Computed values

The (111) surface of cubic SrF2 [Fm-3m] (10.1 Å film) was studied in rSCAN, where its computed bandgap equals 7.05 eV.
Within PBEsol, the neutral Ag(Mg) defect in magnesium silver antimonide [I4̄m2, no. 119] (under +1.2% of biaxial strain in the (001) plane, 24-atom cell) is found to have an average displacement of first-nearest-neighbor atoms away from the defect site of 0.006 Å and a greatest distance moved by any host atom of 0.051 Å.
The (112̄0) surface plane of MgCd₂Te₃ [P3m1, no. 156] (7.0 Å film) was studied in HSE06, where its electron affinity (EA) equals 3.43 eV.
The (010) surface plane of ordered Ba₀.₅Sr₀.₅FI [P2₁/m, no. 11] (6.8 Å film) was studied in PBEsol, where its ionization potential (IP) equals 5.60 eV.
The (001) surface plane of rock-salt scandium antimonide (8.8 Å film) was studied in PBE, where its mean nearest-neighbour distance equals 2.887 Å, its slab thickness d between the centres of the outermost atoms equals 6.102 Å and its separation of the closest pair of atoms equals 2.830 Å.
ordered Al₀.₅Ga₁.₅SbBi [C2, no. 5] was studied in PET-OMat-S+D3(BJ) (machine-learned potential), where its V/N equals 30.5 Å³ per atom.
Measurements on HfO2 (phase not stated) find an electron affinity of 2.5 eV. The (010) surface plane of monoclinic hafnia [P2₁/c, no. 14] (10.3 Å film) was studied in LAK, where its electron affinity (EA) equals 1.87 eV.
Within PET-OMat-S (machine-learned potential), ordered PbS₀.₈Te₀.₂ [R3̄m, no. 166] is found to have a V/N of 28.6 Å³ per atom.